Simulation summary

Crystal  Space group  Case  Theory  Remark  Defect formation energy [eV]
Ge2InSbTe5  P3m1  neutral In vacancy, 36-atom cell, from the pure elements  MACE-MPA-0 (machine-learned potential)  doubtful: it includes the strain energy of another functional's geometry  1.16
NiSi3P4  Fmm2  neutral P antisite on the Ni site (P_Ni), under +0.75% of biaxial strain in the (110) plane, 32-atom cell, from the pure elements  PBEsol  -  3.70